{"formula": "Th₅N₆H₂", "sg": "R-3m, No. 166", "xc": "HSE06", "calculated bandgap energy [eV]": 2.69}
{"formula": "kagome Fe3Sn2", "sg": "R-3m", "case": "(01-12) surface", "xc": "r2SCAN", "remark": "perhaps lowered by a distortion", "E_surf [J/m^2]": 1.12}
{"formula": "TlBa₂TaO₆ (10-11) surface", "sg": "R-3, No. 148", "xc": "r2SCAN", "remark": "may be polar", "E_surf [J/m^2]": 1.23}
{"formula": "Bi₂₃MoAs₈Se₂₄", "sg": "Cm, No. 8", "xc": "r²SCAN+rVV10", "cell volume per atom [Å3/atom]": 29.5}